DFT results

## YAG (Y$_{3}$Al$_{5}$O$_{12}$), $\mathrm{Ca_{Y}}$
r²SCAN with HSE06 band edges + a polaron self-interaction correction results
remark: this method missed its lab check on levels
zero phonon line (electron capture at charge 0): 4.89 eV
relaxation energy (electron capture at charge 0): 1.23 eV
mean phonon energy (electron capture at charge 0): 67 meV
lower bound on the Huang Rhys factor (electron capture at charge 0): 18.4
classical barrier to nonradiative capture (electron capture at charge 0): 2.71 eV
emission width at 300 K (electron capture at charge 0): 0.73 eV

## normal spinel MgAl$_{2}$O$_{4}$, $\mathrm{Y_{Al}}$
DD-RSH-CAM results
zero phonon line (electron capture at charge +1): 7.77 eV
relaxation energy (electron capture at charge +1): 1.52 eV
mean phonon energy (electron capture at charge +1): 72 meV
lower bound on the Huang Rhys factor (electron capture at charge +1): 21.1
classical barrier to nonradiative capture (electron capture at charge +1): 6.39 eV
emission peak if radiative (electron capture at charge +1): 6.24 eV

## cubic ordered In$_{0.25}$Al$_{0.75}$As [P$\bar{4}$3m], $\mathrm{Co_{Al}}$, chemically ordered alloy
DD-RSH-CAM results
remark: may be too deep; this method missed its lab check on levels
zero phonon line (electron capture at charge 0): 2.01 eV
relaxation energy (electron capture at charge 0): 0.13 eV
mean phonon energy (electron capture at charge 0): 27 meV
lower bound on the Huang Rhys factor (electron capture at charge 0): 4.7
classical barrier to nonradiative capture (electron capture at charge 0): 6.89 eV
emission peak if radiative (electron capture at charge 0): 1.88 eV

## cubic ordered Mg$_{0.75}$Cd$_{0.25}$Te [P$\bar{4}$3m], $\mathrm{W_{Mg}}$, chemically ordered alloy
HSE06 results
zero phonon line (hole capture at charge 0): 1.56 eV
relaxation energy (hole capture at charge 0): 0.29 eV
mean phonon energy (hole capture at charge 0): 21 meV
lower bound on the Huang Rhys factor (hole capture at charge 0): 13.5
classical barrier to nonradiative capture (hole capture at charge 0): 1.41 eV
emission peak if radiative (hole capture at charge 0): 1.27 eV

## rhombohedral BaTiO$_{3}$ [R3m], $\mathrm{P_{i}}$
HSE06 results
remark: a lower state may be missing; this method missed its lab check on levels
zero phonon line (hole capture at charge +2): 3.60 eV
relaxation energy (hole capture at charge +2): 1.17 eV
mean phonon energy (hole capture at charge +2): 88 meV
lower bound on the Huang Rhys factor (hole capture at charge +2): 13.3
classical barrier to nonradiative capture (hole capture at charge +2): 1.26 eV
emission peak if radiative (hole capture at charge +2): 2.43 eV

## tetragonal ordered Mg$_{0.5}$Zn$_{0.5}$Se [P$\bar{4}$m2], $\mathrm{Cr_{i}}$, chemically ordered alloy
DD-RSH-CAM results
remark: a lower state may be missing; this method missed its lab check on levels
zero phonon line (electron capture at charge +2): 2.14 eV
relaxation energy (electron capture at charge +2): 0.64 eV
emission peak if radiative (electron capture at charge +2): 1.50 eV
emission width at 300 K (electron capture at charge +2): 0.44 eV

## cubic ordered Mg$_{0.125}$Zn$_{0.875}$Se [F$\bar{4}$3m], $\mathrm{C_{i}}$, chemically ordered alloy
HSE06 results
remark: a lower state may be missing; this method missed its lab check on levels
zero phonon line (electron capture at charge +1): 1.44 eV
relaxation energy (electron capture at charge +1): 0.50 eV
mean phonon energy (electron capture at charge +1): 48 meV
lower bound on the Huang Rhys factor (electron capture at charge +1): 10.4
classical barrier to nonradiative capture (electron capture at charge +1): 0.45 eV
emission peak if radiative (electron capture at charge +1): 0.95 eV

## cubic Sc2O3 [Ia-3], K on Sc's site, on the 8a site with 6 O neighbours at a mean 2.12 Å
HSE06 results
remark: a charge may not be stable
zero phonon line (electron capture at charge -1): 4.61 eV
relaxation energy (electron capture at charge -1): 1.44 eV
mean phonon energy (electron capture at charge -1): 62 meV
lower bound on the Huang Rhys factor (electron capture at charge -1): 23.4
classical barrier to nonradiative capture (electron capture at charge -1): 1.74 eV
emission peak if radiative (electron capture at charge -1): 3.17 eV

## monoclinic ordered Sc$_{0.125}$Al$_{0.875}$N [Cm], $\mathrm{Pb_{Sc}}$, chemically ordered alloy
HSE06 results
remark: a charge may not be stable; this method missed its lab check on levels
zero phonon line (hole capture at charge 0): 3.77 eV
relaxation energy (hole capture at charge 0): 0.93 eV
mean phonon energy (hole capture at charge 0): 73 meV
lower bound on the Huang Rhys factor (hole capture at charge 0): 12.8
classical barrier to nonradiative capture (hole capture at charge 0): 2.15 eV
emission peak if radiative (hole capture at charge 0): 2.83 eV

## cubic ordered Ga$_{0.75}$Al$_{0.25}$P [P$\bar{4}$3m], $\mathrm{Ti_{Al}}$, chemically ordered alloy
HSE06 results
remark: this method missed its lab check on levels
zero phonon line (electron capture at charge +1): 1.57 eV
relaxation energy (electron capture at charge +1): 0.15 eV
mean phonon energy (electron capture at charge +1): 40 meV
lower bound on the Huang Rhys factor (electron capture at charge +1): 3.9
classical barrier to nonradiative capture (electron capture at charge +1): 3.26 eV
emission peak if radiative (electron capture at charge +1): 1.42 eV

## CdTe, $\mathrm{Pd_{i}}$
DD-RSH-CAM results
remark: a lower state may be missing; this method missed its lab check on levels
zero phonon line (electron capture at charge +1): 1.54 eV
relaxation energy (electron capture at charge +1): 0.23 eV
mean phonon energy (electron capture at charge +1): 15 meV
lower bound on the Huang Rhys factor (electron capture at charge +1): 15.0
classical barrier to nonradiative capture (electron capture at charge +1): 1.92 eV
emission peak if radiative (electron capture at charge +1): 1.32 eV

## MgZnO2 [Pmc21], Sn on Mg's site, an ordered alloy
HSE06 results
remark: a charge may not be stable
zero phonon line (hole capture at charge +1): 2.88 eV
relaxation energy (hole capture at charge +1): 0.90 eV
mean phonon energy (hole capture at charge +1): 70 meV
lower bound on the Huang Rhys factor (hole capture at charge +1): 12.9
classical barrier to nonradiative capture (hole capture at charge +1): 1.08 eV
emission peak if radiative (hole capture at charge +1): 1.98 eV

## tetragonal ordered In$_{0.5}$Al$_{0.5}$P [P$\bar{4}$m2], $\mathrm{Ta_{Al}}$
HSE06 results
zero phonon line (electron capture at charge +1): 1.17 eV
relaxation energy (electron capture at charge +1): 0.13 eV
emission peak if radiative (electron capture at charge +1): 1.04 eV
emission width at 300 K (electron capture at charge +1): 0.19 eV

## alpha-Ga2O3 [R-3c], interstitial Mn
HSE06 results
remark: a lower state may be missing; this method missed its lab check on levels
zero phonon line (hole capture at charge +2): 2.69 eV
relaxation energy (hole capture at charge +2): 1.63 eV
mean phonon energy (hole capture at charge +2): 64 meV
lower bound on the Huang Rhys factor (hole capture at charge +2): 25.6
classical barrier to nonradiative capture (hole capture at charge +2): 0.17 eV
emission peak if radiative (hole capture at charge +2): 1.06 eV

## monoclinic BiSbTe$_{3}$ [P2/m], $\mathrm{C_{Sb}}$, chemically ordered alloy
DD-RSH-CAM results
remark: an unsure finite-size correction; a charge may not be stable; this method missed its lab check on levels
zero phonon line (hole capture at charge -1): 0.31 eV

## zinc-blende BP, $\mathrm{Sr_{B}}$
DD-RSH-CAM results
remark: not converged with the cell's size; this method missed its lab check on levels
zero phonon line (hole capture at charge -1): 1.07 eV